DFT results

| formula | symmetry | case | theory | V/N [Å³/atom] |
|---|---|---|---|---|
| Cd3Zn2Se2Te3 | Imm2 | +1% biaxial strain in the (010) plane | Stillinger-Weber (force field) | 29.4 |
| rubidium sodium osmium oxide (RbNaOsO4) | I-4 | - | optPBE-vdW | 21.4 |